Simulation summary

Cu6Ni5Rh [No. 10] / SevenNet-l3i5 (machine-learned potential) (remark: without LO-TO splitting) / ω_max(Γ) 263 cm⁻¹
NiYSiN [No. 129] / MACE-MPA-0 (machine-learned potential) (remark: without LO-TO splitting) / ω_max(Γ) 669 cm⁻¹
Ga2Pt2Ca [No. 129] / PBEsol (remark: without LO-TO splitting) / ω_max(Γ) 247 cm⁻¹
CuNiIrBa [No. 160] / MACE-MPA-0 (machine-learned potential) (remark: without LO-TO splitting) / ω_max(Γ) 227 cm⁻¹
Zn5Pd4Rh [No. 123] / PBEsol (remark: without LO-TO splitting) / ω_max(Γ) 220 cm⁻¹
Ni6Pt5V [No. 71] / PET-OMat-S (machine-learned potential) (remark: without LO-TO splitting) / ω_max(Γ) 241 cm⁻¹
Pt2YBaP2 [No. 164] / MACE-MPA-0 (machine-learned potential) (remark: without LO-TO splitting) / ω_max(Γ) 255 cm⁻¹
HfScN [No. 156] / PBEsol (remark: without LO-TO splitting) / ω_max(Γ) 514 cm⁻¹